DFT results

crystal  symmetry  expt.  method  result
monoclinic CaV2O4  P21/m  CaV2O4 (calcium ferrite type, Pnma): optical gap = 0.07 eV (polycrystal, optical conductivity)  HSE06  computed E_g (direct) 2.75 eV
Ba2BiO4  P1  -  GW (G₀W₀@HSE06)  computed E_g (direct) 1.57 eV; QP weight at the VBM 0.76; QP weight at the CBM 0.75; computed band gap with SOC 0.87 eV; computed E_g^dir (with SOC) 1.55 eV
Rb3Ta2AsS11  Cc  optical gap = 2.21 eV (powder, electronic absorption spectroscopy)  HSE06  computed E_g (direct) 2.85 eV; computed band gap with SOC 2.75 eV; computed E_g^dir (with SOC) 2.83 eV
cubic Zn3BeSe4  P-43m  -  GW (G₀W₀@r2SCAN)  computed E_g (direct) 3.39 eV; QP weight at the VBM 0.79; QP weight at the CBM 0.81; computed band gap with SOC 3.27 eV; computed E_g^dir (with SOC) 3.27 eV